At the r2SCAN+rVV10 level, CeHBr (R-3m) shows a ΔHf of -1.36 eV/atom. At the r²SCAN level, orthorhombic Ca3BiO3Cl3 (Pnma, No. 62) shows a ΔHf of -2.60 eV/atom. At the r²SCAN level, hexagonal NiV4S8 (P6_3/mmc, No. 194) shows a ΔHf of -1.01 eV/atom. At the r²SCAN level, trigonal Pu2PON (P3m1, No. 156) shows a ΔHf of -2.06 eV/atom. At the r2SCAN+rVV10 level, monoclinic Pb4HgCl8 (C2/m, No. 12) shows a ΔHf of -1.25 eV/atom. At the r²SCAN level, tetragonal ZrPdCuSi2 (I-4m2, No. 119) shows a ΔHf of -0.70 eV/atom. According to r²SCAN, tetragonal K2H2S (I4/mmm, No. 139) has a ΔHf of -0.76 eV/atom. At the r2SCAN+rVV10 level, monoclinic Tl3Sm2HoTe6 (C2/m, No. 12) shows a ΔHf of -1.24 eV/atom.